Compound  Symmetry  Case  Functional  Result
GdMoO₄Cl  #12  -  DFT (r2SCAN)  gravimetric capacity when filled with Li 75 mAh/g; average lithium insertion voltage 1.59 V; maximum lattice strain upon complete lithium intercalation 6.7 %
zircon-type ErCrO₄  -  -  r²SCAN+U  gravimetric capacity when filled with Li 47 mAh/g; average lithium insertion voltage 2.47 V
FeCr2O7  C2  element: Li  derived from the filling of voids (a learned potential's choice of filling)  gravimetric capacity when filled with Li 96 mAh/g
MnVO₄  #15  element: Li  r²SCAN+U  gravimetric capacity when filled with Li 152 mAh/g
iron(III) arsenate  #63  element: Li  r²SCAN+U  gravimetric capacity when filled with Li 133 mAh/g
CrAs2O7  P21  element: Li  derived from the filling of voids (a learned potential's choice of filling)  gravimetric capacity when filled with Li 84 mAh/g
LiLaTi₂O₆  #47  element: Li  derived from the filling of voids (a learned potential's choice of filling)  gravimetric capacity when filled with Li 78 mAh/g
CoF4  R-3  element: Li  derived from the filling of voids (a learned potential's choice of filling)  gravimetric capacity when filled with Li 65 mAh/g
CdFeF6  C2  element: Li  derived from the filling of voids (a learned potential's choice of filling)  gravimetric capacity when filled with Li 93 mAh/g
ferric orthophosphate-II  -  -  r²SCAN+U  gravimetric capacity when filled with Li 170 mAh/g; average lithium insertion voltage 3.30 V
AgNiCo₃O₈  #12  -  r²SCAN+U  gravimetric capacity when filled with Li 56 mAh/g; average lithium insertion voltage 4.06 V
ferric niobate  #12  -  r²SCAN+U  gravimetric capacity when filled with Li 122 mAh/g; average lithium insertion voltage 2.24 V